DFT results

Compound; Symmetry; Functional; Remark; Formation energy [eV/atom]
Nb6Mo5Al; Immm; DFT (PBEsol); -; -0.1
Co4Ag3In3Sn2; R3m; DFT (PBEsol); not the ground state; 0.2
Sr3Zn6Al3PbGe2; Fmm2; DFT (PBEsol); -; -0.3
NbCo3Ge2; P6_3/mmc; DFT (r2SCAN); -; -0.2
Cd2Pb2SSe2Te; Amm2; hybrid DFT (HSE06); doubtful: it includes the strain energy of another functional's geometry; -0.5
Ag12AuSb3; Fmm2; DFT (PBEsol); -; 0.0
YCd2Ga2; I4/mmm; DFT (PBEsol); -; -0.3
CdAsI; P2_1/m; DFT (LDA); doubtful: it includes the strain energy of another functional's geometry; -0.4
ZrNb2Si2C5; P3m1; hybrid DFT (HSE06); doubtful: it includes the strain energy of another functional's geometry; 0.0
TaTi2Si3C6; P3m1; DFT (LDA); -; 0.0
Mg4Pd2GaAl; P-62m; DFT (r2SCAN); -; -0.5
Fe2MnNi4; Imm2; hybrid DFT (HSE06); doubtful: it includes the strain energy of another functional's geometry; 0.1
NiAuCu3In; P3m1; PET-OMat-S (machine-learned potential); -; 0.0
Sn2InTe4; P2/m; MACE-MPA-0 (machine-learned potential); -; -0.2
CoNiRhSe4; Cm; BEEF-vdW; doubtful: it includes the strain energy of another functional's geometry; -0.2
CaPdSe2O6; C2/c; DFT (r2SCAN); -; -1.4